Calculated properties

Compound; Symmetry; System; Functional; Remark; Result
CuAu-I ordered InGaAs2; P-4m2; Be on Ga's site next to interstitial H, In and Ga in alternate (001) planes (the real alloy is mostly random), charge 0, Cs symmetry, local vibrational mode: the 4th highest of 6, a bend or wag of H across its bonds to As and Be; DFT (r2SCAN); the cell may be too small; "harmonic wavenumber 495 cm-1; harmonic wavenumber (D in place of the defect's H) 361 cm-1"
α-calcium fluoride; -; zirconium atom occupying a calcium lattice site; hybrid DFT (HSE06); -; "distance from the Zr atom to its nearest neighbour, F (charge -2) 2.33 Å; displacement of the Zr atom from the lattice site (charge -2) 0.31 Å"
reactant complex of the gas-phase ligand exchange Mo((CH3)3CN)2(N(CH3)2)2 + BH3 → MoH((CH3)3CN)2(N(CH3)2) + BH2N(CH3)2; -; spin-zero state; ωB97M-V//ωB97X-D3(BJ); not checked against measurements; enthalpy at 298 K relative to the separated reactants -169.8 kJ/mol
alpha-aluminum oxide; -; magnesium atom occupying an aluminum lattice site neighboring a magnesium atom occupying an aluminum lattice site, charge -1, spin 1/2, about C1 symmetry, nucleus: Mg with 6 O at 1.91 to 2.29 Å, part of the defect, 2.29 Å from the atom with the most spin; PBEsol on HSE06 geometries; -; "quadrupole coupling eQVzz/h of ²⁵Mg 7.08 MHz; net spin on the atom (in its Voronoi cell) 0.003 electrons"
single H substituting for one O in amorphous In–Mg oxide of composition In:Mg = 5:1; -; site mean; HISS; "a learned potential made the glass; not checked against measurements; only 6 of 12 sites gave a value; leaves out sites that trap nothing, so probably too deep for the whole film; some of its traps are shallow in r2SCAN, and may ionise in a larger cell"; "transition level below conduction band (+1/-1) -0.78 eV; transition level below conduction band (+1/-1, after any downhill hop at each charge) -0.83 eV"
loss of one H atom from adsorbed CH3CCHCCH2 to the surface, forming CH3CCHCCH* and H*, on Al-terminated NiAl(100); -; -; RPBE//rev-vdW-DF2; not checked against measurements; reaction energy (each species adsorbed separately) 0.08 eV
tetragonal titania (TiO2); P42/mnm, no. 136; rutile type, tensile loading in the [001] direction, transverse and shear stresses relaxed; RPBE; "not checked against measurements; in r2SCAN an instability sets in before the peak"; engineering tensile strain at the peak stress 35 %
SiH3CH3 adsorbed on Si-terminated TaSi2(10-12) precovered with 11.8 Si per nm²; -; 1.53 nm² cell; rev-vdW-DF2; -; "net Bader charge on the adsorbate -0.04 e; work function change on adsorption -0.08 eV; highest harmonic wavenumber of the adsorbate 3021 cm-1"
antiparallel bilayer of GaSe-type AlSe on GaSe midway between AbbA BaaB and AbbA CbbC stacking; -; stacking written from the bottom layer up, anion sites capitalized, lattice mismatch fully accommodated by strain; HSE06-D3(BJ) on r²SCAN+rVV10 geometries; "not checked against measurements; sensitive to the layer spacing, which this method didn't relax"; energy relative to AbbA BaaB stacking 18.58 meV per unit cell
hexagonal hafnium (Hf); P63/mmc, no. 194; vacancy-assisted rhenium migration, substituting for Hf, as a complex with a vacant Hf site; optB86b-vdW on r²SCAN geometries; the same calculation in r2SCAN missed its lab check on differences between solutes; "activation energy of diffusion with equilibrium vacancies 3.06 eV; activation energy of diffusion at a fixed vacancy concentration 0.74 eV"
cubic purple gold (AuAl2); Fm-3m, no. 225; free-standing wire, 0.59 nm across and running along [100],, 9 atoms per unit cell, composition Al6Au3; DFT (r2SCAN); "partly reconstructed from the ideal cut; magnetic here, unlike the bulk, perhaps spuriously; another spin state competes"; "largest atomic magnetic moment 0.07 μB; lowest atomic magnetic moment (negative if opposed to the largest) 0.00 μB; net sum of the atomic magnetic moments (per 9-atom cell) 0.18 μB"
the reaction CH3CH2I* → CH3CHI* + H* on Mo(110) precovered with 1.8 CH2CHCHCH2 per nm²; -; 1.12 nm² cell; rev-vdW-DF2; "this method missed its lab check on clean surfaces' barriers; the layer has a lower arrangement that the search missed; any barrier to entering the layer is left out; only an estimate, as no saddle converged; a reactant or product has no intact minimum; further bonds break past the saddle"; energy of the transition state relative to the gas-phase reactant -1.02 eV
P21/c monoclinic phase of Hf0.25Zr0.75O2 with Mg dopants at 6.25% of cation sites and charge-neutralizing O vacancies at 3.12% of sites; -; 0 GPa, Zr23Hf7Mg2O62 quasirandom supercell, single configuration; r²SCAN+rVV10; -; "monoclinic angle 99.2 degrees; volume per cation site 34.74 Å³"
uncovered (111) face of CoSi2 with a terminal silicon–cobalt–silicon trilayer; -; Ga atom (bonded to 3 Cl, and to Co of the surface) of intact adsorbed GaCl3, adsorbed at an areal density of 0.91/nm²; r²SCAN ΔSCF on r²SCAN+rVV10 geometries; "its lab check passed, but had no case like this; partly dissociated, with a bond stretched by over 18%; its calibration, in a metal, may not carry over; at best metastable, as a reacted form is lower"; core-level Ga 2p3/2 binding energy (from the Fermi level, calibrated to one measured line) 1117.47 eV
beta-Ga2O3; C2/m; Sr on Ga's site, octahedral Ga site, charge -1; PBEsol (partly with r²SCAN force constants) + T-matrix; "not checked against measurements; the defect's scattering is probably a little low; a charged defect's resonance can depend on the cell's size"; lowest resonant phonon-scattering frequency (sharp or broad, from the scattering phase shifts) 2.0 THz
Ni(CH2CHCH2)2(g) + 6 O2(g) → Ni(s) + 6 CO2(g) + 5 H2(g); -; -; r²SCAN+rVV10//rev-vdW-DF2; this method missed its lab check, putting depositions too far uphill; "electronic reaction energy -23.93 eV; reaction free energy with each gas at 1 bar (200 °C) -26.55 eV; reaction free energy with each gas at 1 bar (300 °C) -26.96 eV; reaction free energy with each gas at 1 bar (400 °C) -27.39 eV"
bare Ru(0001); -; band of the W-F stretch of F bonded to W (one mode per cell) at the reacting site after the step WF6 → WF5* + F*, 1.0 nm² cell; r²SCAN+rVV10; "such values missed their lab check in r2SCAN+rVV10; the product may have lower forms"; harmonic wavenumber 680 cm-1
4H-silicon carbide; -; magnesium atom occupying a silicon lattice site neighboring silicon on the carbon site, hexagonal (h) Si site and quasicubic (k) C site, spin moment 2 μB (q = +2) and 1 μB (q = +1), metastable at q = +2; DD-r²SCAN; "it has rearranged away from the named sites; one charge is never the lowest (negative U); such values missed their lab check"; "relaxation energy (charge +2, from the geometry of charge +1) 0.60 eV; Huang Rhys factor (charge +2, from the geometry of charge +1) 17; effective phonon energy (charge +2, along the +2/+1 configuration coordinate) 31 meV; relaxation energy (charge +1, from the geometry of charge +2) 0.77 eV; Huang Rhys factor (charge +1, from the geometry of charge +2) 20; effective phonon energy (charge +1, along the +2/+1 configuration coordinate) 34 meV"
CH2CF2 adsorbed on the Ir(100) surface; -; -; detailed balance with unit sticking on r²SCAN+rVV10//rev-vdW-DF2; the same calculation in rev-vdW-DF2 missed its lab check on binding energies; "log10 of the desorption rate constant in s⁻¹ (200 °C) -3.0; log10 of the desorption rate constant in s⁻¹ (300 °C) 0.5; log10 of the desorption rate constant in s⁻¹ (400 °C) 2.9"
hexagonal La2O3; P-3m1; Ge on La's site next to N on O's site, charge +3, spin 1/2, on the O site with 4 La at a mean 2.39 Å, about C1 symmetry, nucleus: La with 7 O at 2.32 to 2.85 Å and 1 N at 2.86 Å, 2.86 Å from the atom with the most spin; hybrid DFT (HSE06); the isotropic part lacks core polarization; "principal ¹³⁹La hyperfine value (smallest in size) -9.11 MHz; principal ¹³⁹La hyperfine value (middle in size) -16.7 MHz; principal ¹³⁹La hyperfine value (largest in size) -21.2 MHz"
magnesia (MgO); -; scandium atom occupying a magnesium lattice site, charge 0, spin 1/2, about D4h symmetry, nucleus: O with 6 Mg at 2.10 to 2.11 Å, 3.64 Å from the atom with the most spin, mean of 8 alike; r²SCAN on HSE06 geometries; "a mean over unlike nuclei or directions; another electronic state than HSE06's; not a gapped ground state in this method; in a test radical the isotropic part was over 25% off the all-electron value"; "isotropic ¹⁷O hyperfine coupling a -7.84 MHz; axial ¹⁷O hyperfine coupling b (A∥ = a + 2b) -0.19 MHz"
N absorbed interstitially just beneath the CoSi(100) surface with Co/Si termination; -; adsorbate density 10.3 N nm⁻² (8/cell), lowest-energy position of the weakest-bound atom for depths from 2.15 to 4.3 Å, remaining adsorbates on the surface; rev-vdW-DF2; "a whole plane shifted sideways, so it may depend on the slab's size; metastable, as a structure with a displaced host atom lies over 1 eV lower"; "height of N above the clean surface's top atoms -2.61 Å; distance from N to the nearest Si 1.79 Å; distance from N to the nearest Co 1.88 Å; distance from N to the nearest other N of the layer 3.36 Å; Bader charge of N -1.78 e"
amorphous InGaZnO4; -; "Ga atom (bonded to 4 O; 2.34 Å from the defect) at interstitial H (charge +1; as a hydroxyl; nearest metals Ga at 2.3 Å, In at 2.5 Å, Zn at 2.5 Å, In at 2.8 Å and In at 3.4 Å)"; DFT (r2SCAN); "not checked against measurements; a learned potential made the glass; includes a lasting rearrangement of the glass; without the cell's charged background, about 0.2 eV higher per unit of positive charge; with the core hole its sign may differ"; "initial-state Ga 1s binding-energy shift (relative to its element's mean in the defect-free film) -0.28 eV; initial-state Ga 1s binding-energy shift (relative to the same atom without the defect) -0.10 eV"
monoclinic Al7 B1 N8; Cm, no. 8; carbon atom occupying an aluminum lattice site, alloy with ordered site occupancy, 4b crystallographic site with 4 adjacent nitrogen atoms, 1.90 Å away on average; r²SCAN with HSE06 band edges; this method missed its lab check; lowest stable charge -3 e
amorphous ternary oxide containing indium and gallium in a mole ratio of 2 to 1; -; O atom (bonded to 3 Ga at 1.85 to 2.02 Å), melt-quench model no. 3, without defects; HSE06 on r²SCAN geometries; "such values missed their lab check; a learned potential made the glass"; quadrupole coupling C_Q of ¹⁷O 4.16 MHz
rock-salt MgO supercell with 2 of its 16 Mg atoms replaced by Cd; -; one quasi-random cell, stress-free, space group Fmmm; r²SCAN+rVV10; not checked against measurements; "mean bond length of Cd 2.248 Å; shortest bond of Cd 2.236 Å; effective coordination number of Cd 6; largest displacement of Cd from its ideal site 0.01 Å; mean bond length of Mg 2.114 Å; shortest bond of Mg 2.012 Å"
Ti at the coincidence-site interface joining Ir(111) to TiN(001); -; on the most loosely packed Ir site, 1.02 nm²/solute, 16:11 matched surface cells, rotated 4.3°, TiN strained by 3.6%/0.3%; DFT (r2SCAN); "not checked against measurements; an idealized interface, with no sites tried inside the TiN"; segregation energy from a substitutional site in bulk Ir (negative if bound) -0.02 eV
zinc(II) selenide (ZnSe); -; iodine atom occupying a selenium lattice site; DFT (r2SCAN); -; Bader charge of the I atom (defect charge +1) -0.42 e
ML WSe2; -; one impact of a neutral 25 eV Xe atom, incident along the normal, aimed at a point 0.1 Å from the highest W atom, on a line that passes 1.84 Å from Se at the top and 1.87 Å from Se at the top, slab at 0 K, at the moment of the greatest force on the projectile; RPBE on r²SCAN geometries; "not checked against measurements; one trajectory, not a mean"; potential energy (relative to the slab at rest and the projectile far away) 15.06 eV
beta-silicon nitride; -; carbon atom occupying a silicon lattice site neighboring a missing nitrogen atom, at the N site with 3 Si neighbors (average distance 1.74 Å), spin moment 1 μB in the -2 charge state and 0 μB in the -3 charge state, with the -2 charge state in a metastable structure; HISS + one-dimensional multiphonon theory with HSE06 coupling; "it has rearranged away from the named sites; the same atoms are lower as another defect; from an extrapolated curve; other routes probably dominate; such values missed their lab check badly, and real capture can be far faster"; direct multiphonon capture cross-section at 300 K (hole capture at charge -3) 8.5e-23 cm²
Si vacancy near the SiO2 interface on both polar faces of 4H-SiC (model 4); -; 4H-SiC(000-1)/SiO2, C face, interface 2, 6.4 Å inside the SiC, site coordination 4 C; hybrid DFT (HSE06); "one site in one model; this method missed its lab check"; "vertical level above valence band of 4H-SiC (charge -1 to -2) 2.83 eV; relaxation energy after the vertical transition (charge -1 to -2) 0.38 eV; vertical level above valence band of 4H-SiC (charge -2 to -1) 2.08 eV; relaxation energy after the vertical transition (charge -2 to -1) 0.37 eV; mass-weighted displacement ΔQ between the charge states (-1/-2) 1.0 amu^½ Å"
a-SiOCN containing 11 at.% H (Si40O40N18C10H14 cell); -; reaction Si-O + HCl → Si-Cl + H-O of one molecule with one Si-O bond, attack at the Si of one SiO3N1 unit, 1.62 Å bond picked for low saddle-point energy, leaving O shared by 2 Si with a bridging angle of 111°; r²SCAN+rVV10; "not checked against measurements; the glass is a bond-switching model"; energy of the molecule beside the bond before it reacts (relative to the free gas and the empty glass) -0.43 eV